Calculations on the reaction MoO2Cl2 → MoO2Cl* + Cl* at a full inhibitor layer of acetylacetone (enol) (bound by Hacac + OH* → C5H7O2* + H2O; 3.3 per nm²), less one molecule per cell, on amorphous HfO2 with 6.7 OH per nm² (1.19 nm² cell, gas at 10 Pa) with transition-state theory on HSE06-D3(BJ)//r2SCAN+rVV10 (remark: not checked against measurements; from a constrained structure, not a true saddle; one patch of a glass that a learned potential made; the inhibitors move aside, over an unknown barrier; the product can fall back, so it assumes a further step that takes 1 s; the top may be a constrained point on the way into the layer; the top of the way in, as none of the reaction's own was located; with estimated vibrations) yield a log10 of the net turnover frequency in s⁻¹ at 250 °C, neglecting competing reactions of -0.3.